First-principles data

compound	case	method	remark	energy of the broken-symmetry singlet relative to the triplet [kJ/mol]
gaseous MoOCl2	-	PBE0-D3(BJ)	-	27.3
gaseous IrF	-	ωB97M-V//PBE0-D3(BJ)	spin-orbit coupling is treated only roughly	32.3
gaseous Ni(OAc)2	-	ωB97M(2)//PBE0-D3(BJ)	a ground state's spin is unsure	-27.5
gaseous IrHCl2	-	PBE0-D3(BJ)	-	22.1
gaseous [VBr4]2	-	r²SCAN-D4//PBE0-D3(BJ)	a ground state's spin is unsure	0.8
gaseous TiI2	-	ωB97M-V//PBE0-D3(BJ)	-	36.0
gaseous PtI2	-	ωB97M(2)//PBE0-D3(BJ)	spin-orbit coupling is treated only roughly	19.3
gaseous NiHI	-	PBE0-D3(BJ)	-	46.2
gaseous CoCp(CO)(OH2)	-	PBE0-D3(BJ)	a ground state's spin is unsure	36.1
gaseous MoHCl3(PMe3)2	-	ωB97M(2)//PBE0-D3(BJ)	-	18.9
gaseous NiI2	-	PBE0-D3(BJ)	-	52.5
gaseous [V(NCO)4]2	-	r²SCAN-D4//PBE0-D3(BJ)	a ground state's spin is unsure	0.9
gaseous Ru(Me-amd)2	Me-amd: N,N'-dimethylacetamidinato	ωB97M-V//PBE0-D3(BJ)	-	32.1
gaseous [V(OMe)4]2	-	ωB97M-V//PBE0-D3(BJ)	a ground state's spin is unsure	0.3
gaseous Fe(allyl)2	-	PBE0-D3(BJ)	-	59.6
gaseous NbI3	-	ωB97M(2)//PBE0-D3(BJ)	-	25.6